ordered Sn0.0625Ge0.5625Si0.375 [P3m1], +0.5% uniaxial strain along [0001]; PBE; E_strain 0.246 meV/atom; axial stress under uniaxial loading (tensile positive) 0.650 GPa
LiPt [P213]; LAK (remark: doubtful: it includes the strain energy of another functional's geometry); formation energy -0.43 eV per atom
AuC12, 2D form; PET-OMat-S (machine-learned potential); lowest Γ-point phonon frequency excluding acoustic modes (imaginary reported as negative) 23.58 cm^-1
ordered InP0.2As0.4Sb0.4 [R3m]; LDA (remark: without LO-TO splitting); highest Γ-point phonon frequency 303 cm^-1